optB88-vdW predicts that the (101) surface of Sc5RhAg4 (P4/mmm) (9.7 Å film) has a density of states within about 0.2 eV of the Fermi level of 1.027 states/eV per atom. PET-OMat-S (machine-learned potential) predicts that substitutional sulfur on the chlorine site in Ag<sub>2</sub>BrCl (No. 122) (1 in 8) (remark: doubtful: it relaxed to a cell whose proportions differ from the given one's by over 8%) has a substitution energy of 1.46 eV.